Calculations on TaCoAl [Imma] with MACE-MPA-0 (machine-learned potential) yield a frequency of the lowest Γ-point optical mode (negative values denote imaginary frequencies) of 62.99 cm^-1.
As measured, Si (Fd-3m) has a thermal conductivity of 150 W/(m K) (bulk). As measured, Si (diamond cubic, Fd-3m) has a thermal conductivity of 150 W/(m K) (300 K). As measured, Si (fcc, Fd-3m) has a thermal conductivity of 148 W/(m K) (298 K). With PBEsol, we obtain for bct Si [I4/mmm] a frequency of the lowest Γ-point optical mode (negative values denote imaginary frequencies) of 134.2 cm^-1, an average lattice thermal conductivity at 300 K of 71.17 W m-1 K-1, a lattice thermal conductivity κ$_{⊥}$ (normal to c) at 300 K of 62.38 W m-1 K-1, a c-axis lattice thermal conductivity at 300 K of 88.75 W m-1 K-1 and an average lattice thermal conductivity of the isotopically pure crystal at 300 K of 73.71 W m-1 K-1.
With PET-MAD-S 1.6 (machine-learned potential), we obtain for Zr$_{8}$AgAuIn$_{2}$ [C2/m] (+3% biaxial strain in the (001) plane) a frequency of the lowest Γ-point optical mode (negative values denote imaginary frequencies) of 41.55 cm^-1.
With HSE12s, we obtain for Cr$_{3}$N [P6$_{3}$22] (-3% biaxial strain in the (0001) plane) a frequency of the lowest Γ-point optical mode (negative values denote imaginary frequencies) of -115.3 cm^-1.
With PBEsol, we obtain for Mo$_{2}$GaC MAX phase [P6$_{3}$/mmc] (+2% uniaxial strain along [1-100], other dimensions held) a frequency of the lowest Γ-point optical mode (negative values denote imaginary frequencies) of 77.93 cm^-1.
Calculations on BaCaCu$_{4}$Si$_{4}$ [Cmmm] (on the lattice of BaCaAu4Si4) with PBEsol yield a frequency of the lowest Γ-point optical mode (negative values denote imaginary frequencies) of 36.32 cm^-1.
With MACE-MPA-0 (machine-learned potential), we obtain for Zn7Se6Te [R3m] a frequency of the lowest Γ-point optical mode (negative values denote imaginary frequencies) of 25.22 cm^-1.
With PET-MAD-S 1.6 (machine-learned potential), we obtain for Ti3Ga5 [Pmmm] a frequency of the lowest Γ-point optical mode (negative values denote imaginary frequencies) of 106.2 cm^-1.